Calculations on a neutral Te atom on Si's site in clean Si(001)-2×1 whose outermost atomic layer is P (lateral cell area of 2.36 nm²) with HSE06-D3(BJ)//r²SCAN+rVV10 (remark: r2SCAN+rVV10 missed its lab check; includes a rearrangement of the surface; its electronic state is in doubt) yield a segregation energy from the ninth atomic layer to the fourth atomic layer (between the dimer rows) (negative if favourable) of -0.45 eV.
With BEEF-vdW on rev-vdW-DF2 geometries, we obtain for an ordered monolayer of the carboxylic acid C13H26O2 (R-COOH → RCOO* + ½ H2, R = dodecyl) on clean W(110) (remark: not checked against measurements; a small difference, which magnifies errors; at one density or more, a carboxylate has bent over, and binds through its carbon too) a reaction energy per added molecule (on going from 4.04 to 4.72 per nm², negative if favourable) of -0.4 eV.
With LAK on r²SCAN geometries, we obtain for an O atom (bonded to 2 In and 2 Zn; 3.44 Å from the defect) at interstitial H (charge -1; as H on metal; nearest metals In at 1.8 Å, In at 1.9 Å, Zn at 2.6 Å, In at 3.2 Å and Zn at 3.5 Å) in a-InZnO (In:Zn = 2:1) (remark: such values missed their lab check; a learned potential made the glass; usually not the lowest form at this charge) a quadrupole coupling C_Q of ¹⁷O of -1.40 MHz.
With r2SCAN, we obtain for regular Ga–O bond, near-interface, SiO2 on GaN polar faces (0.0 Å into the GaN from interface 1, the Ga face, (0001), of GaN against SiO2, total charge 0, reaction: Ga-O + H2O → Ga-OH + H-O) (remark: one path at one site in one model; not checked against measurements) an energy of the initial state relative to the neutral site alone and H2O in the gas of -1.49 eV and an energy of the transition state relative to the neutral site alone and H2O in the gas of -1.36 eV.
With TASK, we obtain for an O vacancy near the interface of amorphous SiO2 on amorphous InGaZnO4 (1.5 Å into the amorphous SiO2 from interface 2) (remark: one site in one model; one charge is only metastable; includes a wider rearrangement of the stack; the carrier is trapped on other atoms nearby; an unsure charge correction; the same calculation in HSE06 missed its lab check) a transition level above valence band of amorphous InGaZnO4 (+2/0) of 3.13 eV.
With PBEsol, we obtain for polar orthorhombic (Pca21) HfO2 with Ba on 6.25% of the cation sites and W on 6.25% of the cation sites (stress-free, one quasi-random Hf28Ba2W2O64 cell, uniform polarization reversal through the tetragonal structure) (remark: not checked against measurements) a switching barrier of 25.0 meV per formula unit, an energy of the reversed state relative to the start, with the dopants left in place of -14.9 meV per formula unit and a spontaneous polarization (half the charge switched along c) of 49.9 μC/cm².
With PW6B95-D3(BJ)//ωB97X-D3(BJ), we obtain for the reactant complex (RC) for the insertion reaction MoO2Cl2 + GeH2 → MoO2(GeH2Cl)Cl in the gas phase (singlet state) (remark: not checked against measurements) an enthalpy at 298 K relative to the separated reactants of -96.1 kJ/mol.
Calculations on antisite mixing between the sublattices of Al3Zr (Pm-3m) (long-range order parameter S = 0.00, with 1 fully ordered and 0 fully disordered, static lattice, directionally averaged) with PBEsol + Kubo-Greenwood (remark: not checked against measurements; the lattice partly rebuilt itself on relaxing; a cell changed shape, which a film might not allow) yield a residual resistivity of 148 μΩ cm.
With rev-vdW-DF2, we obtain for the band of the N-H stretch of weakly hydrogen-bonded NH bonded to Al and Hf (one mode per cell) at the reacting site before the step N-H* + N-Hf(NH2)3* → (N)2Hf(NH2)2* + NH3 (earlier: HfCl4 binds at N-H and loses Cl as HCl, then NH3 replaces the grafted group's Cl with NH2, releasing HCl (three times)) on AlN(10-10) slab with a single H adsorbed on every top-layer N and a single NH2 on every top-layer Al (A_cell = 0.9 nm²) (remark: not checked against measurements) an infrared intensity (per cell, field normal to the surface) of 2.9 km/mol.
Calculations on a surface O atom (bonded to Hf, and to Al of the adsorbate; 0.7 Å above the adsorbate-free surface's top heavy atom) beside reacted AlCl3 (split into AlCl2 (on Hf and O) and Cl (on Hf)) on bare monoclinic HfO2(001) (coverage 0.95 per nm²) with r²SCAN ΔSCF on r²SCAN+rVV10 geometries (remark: its lab check passed, but had no case like this; the surface is metastable, as it has a lower form; other products may be lower) yield a core-level O 1s binding energy (from the vacuum level of the adsorbate-free surface, calibrated to one measured line) of 535.38 eV, a core-level O 1s binding-energy shift (relative to the substrate's own line) of -0.66 eV, an initial-state part of the O 1s shift (relative to the substrate's own line) of -1.19 eV and a final-state (screening) part of the O 1s shift (relative to the substrate's own line) of 0.53 eV.
With PBEsol ΔSCF on HSE06 geometries, we obtain for a Si atom (bonded to 1 H at 1.46 Å and 3 O at 1.59 to 1.69 Å; bonded to the added H; 0.1 Å into the amorphous Al2O3 from the interface) at an O vacancy with added 2 H (charge +2; 0.4 Å into the amorphous Al2O3 from the interface) in a stack of bilayer of a-Al2O3 on top of a-SiO2 (remark: atoms' shifts narrowly missed their lab check; one small model of the interface; includes a wider rearrangement of the stack; the frozen core made Si's shifts 12% too large in test molecules; includes this model's interface dipole) a core-level Si 2p binding-energy shift (relative to the mean line inside the amorphous SiO2 without the defect) of 0.30 eV, an initial-state part of the Si 2p shift (relative to the mean line inside the amorphous SiO2 without the defect) of 0.57 eV and a final-state (screening) part of the Si 2p shift (relative to the mean line inside the amorphous SiO2 without the defect) of -0.27 eV.
With DD-PBE0 on HSE06 geometries, we obtain for a substitutional gold impurity at the magnesium site (Au(Mg)) in periclase (MgO) (charge +1, spin 1, about Oh symmetry, nucleus: Mg with 6 O at 2.06 to 2.10 Å, 4.26 Å from the atom with the most spin, mean of 6 alike) (remark: the isotropic part lacks core polarization) an isotropic ²⁵Mg hyperfine coupling a of -1.41 MHz and an axial ²⁵Mg hyperfine coupling b (A∥ = a + 2b) of -0.28 MHz.
With PBEsol ΔSCF on r²SCAN+rVV10 geometries, we obtain for a C atom (in C2H6Al; bonded to 3 H and Al; one of 2 alike) of reacted AlMe3 (split into C2H7AlO (with OH from the slab, with no bond to the surface) and CH3 (on Si)) on (100) surface of Si0.5Ge0.5 with each dimer capped by OH at silicon and H at germanium, the groups alternating sides along the row (at a coverage of 0.82/nm²) (remark: its lab check passed, but had no case like this; one random arrangement of the alloy; other products may be lower) a core-level C 1s binding energy (from the vacuum level of the adsorbate-free surface, calibrated to one measured line) of 288.22 eV.
Calculations on one impact of a neutral 50 eV Ar atom on (2×1)-reconstructed silicon (100) surface with one bromine atom bonded to each dimer atom (incident at 30° from the normal, on a line that passes 1.79 Å from Br 2.1 Å above the top and 1.40 Å from Si at the top, slab at 0 K, depths below the host's highest atom, negative above it) with r²SCAN molecular dynamics (remark: one trajectory, not a mean) yield a kinetic energy of the slab (at 26.7 fs) of 1.94 eV, a kinetic energy of the slab (at 31.2 fs) of 2.40 eV, a kinetic energy of the slab (at 47.9 fs) of 11.03 eV, a kinetic energy of the slab (at 192.5 fs) of 10.47 eV, a kinetic energy of the slab (at 322.7 fs) of 15.96 eV and a kinetic energy of the slab (at 418.1 fs) of 11.35 eV.
With rev-vdW-DF2, we obtain for the band of the C-C stretch of CH bonded to two C and Mo (mixed with the bend of CH bonded to two C and Mo; bend of CH bonded to two C and two Mo; the 2nd highest in wavenumber of 3 such; 2 modes per cell) at the reacting site after the step aniline → NHPh* + H* (aniline dissociates at a bond to H) on clean Mo(110) (A_cell = 1.1 nm²) (remark: not checked against measurements; the product may have lower forms) an infrared intensity (per cell, field normal to the surface) of 0.0 km/mol.
Calculations on a Ga atom (bonded to 4 O at 1.85 to 1.87 Å; 3.8 Å from the defect's centre; 3.6 Å into the amorphous In3GaZn2O8 from the interface) at an O vacancy with added 2 H (charge +2; 1.3 Å into the amorphous In3GaZn2O8 from the interface) in a stack of bilayer of a-HfO2 on top of a-In3GaZn2O8 with PBEsol ΔSCF on HSE06 geometries (remark: atoms' shifts narrowly missed their lab check; one small model of the interface) yield a core-level Ga 2p binding-energy shift (relative to the mean line inside the amorphous In3GaZn2O8 without the defect) of 0.77 eV, an initial-state part of the Ga 2p shift (relative to the mean line inside the amorphous In3GaZn2O8 without the defect) of 0.85 eV and a final-state (screening) part of the Ga 2p shift (relative to the mean line inside the amorphous In3GaZn2O8 without the defect) of -0.08 eV.
With r²SCAN + T-matrix and Boltzmann transport, we obtain for a substitutional titanium impurity at the boron site (Ti(B)) in cubic BAs (F-43m) (net charge -1, 2 unpaired e⁻, Ti relaxes off-site to a V-Ti_i-like complex, 1E20 defects/cc, no scattering by free electrons or holes, 300 K, single-mode relaxation time approximation) (remark: this method missed its lab check on dopants that give free carriers; leaves out scattering by the defect's spin or reorientation) a phonon frequency (below which 50% of the heat is carried) of 1.2 THz and a phonon mean free path (below which 50% of the heat is carried) of 2700 nm.
Calculations on a beryllium–vacancy defect pair (Be(Ga)–Vac(Sb)) in zincblende GaSb (charge 0, Cs symmetry, local vibrational mode: the 3rd highest of 3) with r2SCAN yield a harmonic wavenumber of 260 cm-1 and a harmonic wavenumber (64-site cell, one k-point) of 264 cm-1.
With r²SCAN with half a core hole, we obtain for an O atom (neighbours Zn at 1.92 Å (which has 4 O), Zn at 1.93 Å (4 O), In at 2.06 Å (5 O), Zn at 2.32 Å (4 O); 3.52 Å from the defect) at an O vacancy (charge +2; the missing O was bonded to 2 In and 1 Zn; nearest metals In at 2.4 Å, In at 2.4 Å, Zn at 2.7 Å, Zn at 3.0 Å and Zn at 3.4 Å) in a-InZnO (In:Zn = 1:3) (broadening of 1 eV, energy axis shifted so the ZnO peak matches experiment) (remark: not checked against measurements; a learned potential made the glass) a peak cross-section of the O K-edge absorption (1st of 3 peaks) of 0.98 Mb, a peak cross-section of the O K-edge absorption (2nd of 3 peaks) of 1.05 Mb and a peak cross-section of the O K-edge absorption (3rd of 3 peaks) of 0.74 Mb.
With HSE06, we obtain for an oxygen–oxygen defect pair (O(i)–O(i)) in C-type Y2O3 (charge -1, spin 1/2, about C1 symmetry, nucleus: O with 4 Y at 2.22 to 2.29 Å, 2.78 Å from the atom with the most spin) (remark: this charge is never the stable one) an isotropic ¹⁷O hyperfine coupling a of -5.16 MHz, an axial ¹⁷O hyperfine coupling b (A∥ = a + 2b) of -4.87 MHz, a quadrupole coupling eQVzz/h of ¹⁷O of -0.76 MHz, a field-gradient asymmetry η of 0.73, a net spin on the atom (in its Voronoi cell) of 0.027 electrons and a net s spin on the atom (in its PAW sphere) of 0.001 electrons.
Calculations on a triply O-backbonded Ge dangling bond near the interface of nitrogen-incorporated GeO2 on Ge(001) (5.1 Å into the amorphous GeO2 from interface 1, total charge 0, reaction: Ge• + H2O → Ge-OH + H) with HSE06 (remark: one path at one site in one model; the released atom ends up bonded, not free; an end point may not be fully relaxed; the path dips below its end; not checked against measurements) yield a reaction energy (final less initial state) of 0.14 eV.
Calculations on gaseous SiMe(OH) (name: hydroxo(methyl)silicon) with G0W0@ωB97X-D3(BJ)//ωB97X-D3(BJ) yield a binding energy of occupied level 1 (counted from the highest, with levels of like energy grouped) of 8.7 eV, a binding energy of occupied level 2 (counted from the highest, with levels of like energy grouped) of 12.8 eV, a binding energy of occupied level 3 (counted from the highest, with levels of like energy grouped) of 12.9 eV, a binding energy of occupied level 4 (counted from the highest, with levels of like energy grouped) of 14.0 eV, a binding energy of occupied level 5 (counted from the highest, with levels of like energy grouped) of 14.3 eV and a binding energy of occupied level 6 (counted from the highest, with levels of like energy grouped) of 14.9 eV.
Calculations on the reaction HCHO* → CH2* + O* on Ru(0001) precovered with 2.9 PF3 per nm² (1.02 nm² cell) with r²SCAN+rVV10//rev-vdW-DF2 (remark: the same calculation in rev-vdW-DF2 missed its lab check on clean surfaces' barriers; any barrier to entering the layer is left out) yield an energy of the transition state relative to the gas-phase reactant of -0.71 eV.
With r²SCAN+rVV10, we obtain for a loss peak (mostly the bend of OH bonded to Si) in the infrared difference spectrum (after less before, reacting groups only, field normal to the surface, 20 cm-1 line width) of the step O-H* + SiMe3(OEt) → O-SiMe2(OEt)* + CH4 on a-SiO2 terminated by OH at an areal density of 4.1 nm⁻² (A_cell = 1.5 nm²) (remark: not checked against measurements; one small patch, and a learned potential made the glass; the product may have lower forms) an infrared intensity lost (per cell, as that of one line of the same height) of 24 km/mol.
Calculations on the reaction Zn-O + NH3 → Zn-NH2 + H-O of one molecule with one Zn-O bond in amorphous phase of InGaZnO4 (avg. over 3 typical bond sites) with PBE0-D3(BJ) on r²SCAN+rVV10 geometries (remark: the same calculation in r2SCAN+rVV10 missed its lab check on reaction energies; a learned potential made the glass; the search is unsure in glasses with a metal; at some sites the attacked bond doesn't fully break) yield a reaction energy (from the free gas and the empty glass, negative if favourable) of 1.40 eV.
With DD-r²SCAN, we obtain for a substitutional molybdenum impurity at the silicon site (Mo(Si)) in 3C-SiC (F-43m) (net magnetization 1 μB (q = +1), 2 μB (q = 0)) (remark: from an extrapolated curve; such barriers missed their lab check, and real ones can be far lower) a classical capture barrier from the configuration-coordinate curves (hole capture at charge 0) of 0.76 eV.
With RPBE on r²SCAN geometries, we obtain for cadmium impurity atoms dissolved in Os (P63/mmc) (remark: the same calculation in r2SCAN missed its lab check on differences between solutes) an equilibrium activation energy of diffusion by vacancies, from its most stable site of 5.43 eV.
Calculations on pyridine adsorbed on GaN(10-10), with one F on each top Ga and one H on each top N (non-dissociative adsorption, θ = 1.01 nm⁻²) with rev-vdW-DF2//r²SCAN+rVV10 (remark: not checked against measurements) yield an adsorption energy (negative if bound) of -0.68 eV.
Calculations on an ordered monolayer of the sulfonic acid C10H5F17O3S (R-SO3H → RSO3* + ½ H2, R = 1H,1H,2H,2H-perfluorodecyl) on clean Ag(111) with rev-vdW-DF2 (remark: not checked against measurements; a small difference, which magnifies errors) yield a reaction energy per added molecule (on going from 2.32 to 2.78 per nm², negative if favourable) of -2.0 eV and a reaction energy per added molecule (on going from 2.78 to 3.47 per nm², negative if favourable) of -1.8 eV.
Calculations on wurtzite CdSe (P63mc) with Br on 2.78% of the Se sites (4.9×10²⁰ cm⁻³) (periodic array of neutral dopants, at the undoped r2SCAN+rVV10 lattice, no spin-orbit coupling) with HSE06 on r²SCAN geometries (remark: this method missed its lab check) yield a Fermi level above the valence band edge of 2.605 eV, a rise of the absorption edge of 1.205 eV, an optical effective mass of the electrons of 0.315 m_e and a unscreened plasma energy of 1.46 eV.
With r2SCAN, we obtain for an ordered alloy with Si on 1 of 16 Cu sites in Cu (Fm-3m) (neutral Cu15Si cell of symmetry Im-3m, in tension along [110], other stresses relaxed) a distance between the Cu-Si neighbours that the load stretches most (at 7.5% tensile strain) of 2.728 Å and a distance between the Cu-Si neighbours that the load stretches most (at 10% tensile strain) of 2.799 Å.
With r²SCAN with half a core hole, we obtain for an O atom (neighbours Ga at 1.83 Å (which has 4 O), In at 2.06 Å (5 O), In at 2.11 Å (5 O); 2.66 Å from the defect) at an O vacancy (charge +2; the missing O was bonded to 2 In and 1 Ga; nearest metals In at 2.3 Å, Ga at 2.6 Å, In at 2.8 Å, Zn at 3.0 Å and In at 3.8 Å) in amorphous In-Ga-Zn-O (In:Ga:Zn = 4:1:1) (remark: such values missed their lab check; a learned potential made the glass) a shift of the onset of the O K-edge absorption (relative to the same atom without the defect) of -0.06 eV and a shift of the centroid of the O K-edge absorption (relative to the same atom without the defect) of -0.24 eV.